Simulation summary

Task: estimate the r2SCAN with the gap of HSE06, with independent particles result for orthorhombic aluminum molybdate (gap: HSE06, wavelength: 200, period: 100, width: 30, height: 150).
Answer: film refractive index at 200 nm 2.55 and optical constant k of the film at 200 nm 1.08